Calculated properties

The band of the O-H stretch of OH bonded to Si (mixed with the O-H stretch of weakly hydrogen-bonded OH bonded to Si; the lower in wavenumber of 2 such; one mode per cell) at the reacting site before the step La-O-H* + HfCl4 → La-O-HfCl3* + HCl (earlier: LaCp3 binds at O-H and loses Cp as CpH, then H2O replaces the grafted group's Cp with OH, releasing CpH (twice)) on α-cristobalite SiO2(101) with a single-silanol density of 4.9 nm⁻² (1.6 nm² cell) was studied in PBEsol (remark: such values missed their lab check in r2SCAN+rVV10; other bonds also changed, which the equation doesn't show), where its wave number (harmonic) equals 3644 cm^-1.